a-HfO2 with a surface OH coverage of 6.7 per nm², tetrakis(dimethylamido)hafnium adsorbed on a full inhibitor layer of benzoic acid (bound by PhCOOH + OH* → C7H5O2* + H2O; 5.0 per nm²), 1.19 nm² cell by r2SCAN+rVV10 (remark: not checked against measurements; one patch of a glass that a learned potential made) => molecular adsorption energy (negative if bound) -0.74 eV
pristine TiN(100), Mo(CO)6 adsorbed on a full inhibitor layer of pivalic acid (bound by tBuCOOH → C5H9O2* + ½ H2; 3.9 per nm²), 1.78 nm² cell, gas at 10 Pa by transition-state theory on rev-vdW-DF2//r2SCAN+rVV10 (remark: not checked against measurements; its electronic state is in doubt; the reference layer relaxed to a lower form; with estimated vibrations) => log10 of the equilibrium fractional coverage by the intact molecule, ignoring reactions (250 °C) -10.2
W(110), with half a layer of O in threefold hollows (2×1), reaction MoO2Cl2 → MoO2Cl* + Cl* at a full inhibitor layer of aniline (bound by aniline → C6H6N* + ½ H2; 3.5 per nm²), less one molecule per cell,, 1.70 nm² cell, gas at 10 Pa by transition-state theory on optB88-vdW//r2SCAN+rVV10 (remark: not checked against measurements; an unconfirmed saddle; the product can fall back, so it assumes a further step that takes 1 s; with estimated vibrations) => log10 of the net rate per site in s⁻¹, ignoring competing reactions (250 °C) -3.8, log10 of the net rate per site in s⁻¹, ignoring competing reactions (400 °C) -2.8, log10 of the net rate per site in s⁻¹, ignoring competing reactions (550 °C) -2.8
clean (0001) facet of Ru, bis(cyclopentadienyl)dimethylhafnium adsorbed on a full inhibitor layer of 3-hexyne (bound by hexyne → C6H9* + ½ H2; 3.2 per nm²), less one molecule per cell,, 1.57 nm² cell by optB88-vdW//r2SCAN+rVV10 (remark: not checked against measurements) => molecular adsorption energy (negative if bound) -0.73 eV
(101)-oriented α-cristobalite SiO2 capped with 4.9 Cl atoms per nm² of surface, reaction MoOCl4 → MoOCl3* + Cl* (opening one of the surface's Si-O bonds), 1.63 nm² cell by rev-vdW-DF2//r2SCAN+rVV10 (remark: not checked against measurements) => reaction energy (from the separated reactants to the adsorbed products) 1.57 eV